Calculated properties

optB88-vdW//rev-vdW-DF2 predicts that the reaction Al(EtCp)I* → Al(EtCp)* + I* on Al/Co-terminated CoAl(110) (remark: this method puts whole depositions too far uphill) has a ΔrE for separately adsorbed species of -0.53 eV.
r²SCAN ΔSCF on r²SCAN+rVV10 geometries gives a surface Ir atom (bonded to 9 Ir, and to I of the adsorbate; 1.2 Å below the adsorbate-free surface's top heavy atom) beside intact adsorbed HI on Ir(111) with one fcc-bound O atom per four top-layer Ir atoms (2×2 periodicity) (surface coverage 0.98 nm⁻²) (remark: its lab check passed, but had no case like this; at best metastable, as a reacted form is lower) an Ir 4f7/2 core-level binding energy (CLBE, Fermi-level reference, aligned to one measured peak) of 60.38 eV, an Ir 4f7/2 core-level shift with respect to the substrate line of -0.42 eV, an initial-state component of the Ir 4f7/2 binding energy shift with respect to the substrate line of -0.51 eV and an Ir 4f7/2 final-state shift vs. the substrate line of 0.09 eV.